Formula; Space group; Functional; Result
BaSi₃; #194; DFT-r2SCAN; "states at the Fermi level per eV per atom of its element (Ba 5d) 0.27; states at the Fermi level per eV per atom of its element (Si 3p) 0.31"
Ca₂Cu₃Ga₅; #115; DFT-r2SCAN; "states at the Fermi level per eV per atom of its element (Ca 3d) 0.31; states at the Fermi level per eV per atom of its element (Cu 3d) 0.086; states at the Fermi level per eV per atom of its element (Ga 4s) 0.074; states at the Fermi level per eV per atom of its element (Ga 4p) 0.32"
BaLa₂Sb₂; #127; r²SCAN+rVV10; "states at the Fermi level per eV per atom of its element (Ba 5d) 0.88; states at the Fermi level per eV per atom of its element (La 5d) 1.18; states at the Fermi level per eV per atom of its element (La 4f) 0.080; states at the Fermi level per eV per atom of its element (Sb 5s) 0.007; states at the Fermi level per eV per atom of its element (Sb 5p) 0.082"
La3ScIn2; Cmmm; DFT-r2SCAN; "states at the Fermi level per eV per atom of its element (La 5d) 0.83; states at the Fermi level per eV per atom of its element (La 4f) 0.10; states at the Fermi level per eV per atom of its element (Sc 3d) 1.28; states at the Fermi level per eV per atom of its element (In 5s) 0.019; states at the Fermi level per eV per atom of its element (In 5p) 0.44"
MnIr₅Al₄; #123; DFT-r2SCAN; "states at the Fermi level per eV per atom of its element (Mn 3d) 0.18; states at the Fermi level per eV per atom of its element (Ir 5d) 0.18; states at the Fermi level per eV per atom of its element (Al 3p) 0.049"
Ag5GaAl6; C2/m; DFT-r2SCAN; "states at the Fermi level per eV per atom of its element (Ag 4d) 0.057; states at the Fermi level per eV per atom of its element (Ga 4s) 0.055; states at the Fermi level per eV per atom of its element (Ga 4p) 0.27; states at the Fermi level per eV per atom of its element (Al 3p) 0.25"
ordered LaMg₀.₅Zn₁.₅Pt₂; #115; DFT-r2SCAN; "states at the Fermi level per eV per atom of its element (La 5d) 0.74; states at the Fermi level per eV per atom of its element (La 4f) 0.094; states at the Fermi level per eV per atom of its element (Pt 5d) 0.16; states at the Fermi level per eV per atom of its element (Zn 3d) 0.009"
Bi₁₂NbO₂₀; #197; DFT-r2SCAN; "states at the Fermi level per eV per atom of its element (Bi 6s) 0.018; states at the Fermi level per eV per atom of its element (Bi 6p) 0.28; states at the Fermi level per eV per atom of its element (Nb 4d) 0.050; states at the Fermi level per eV per atom of its element (O 2p) 0.036"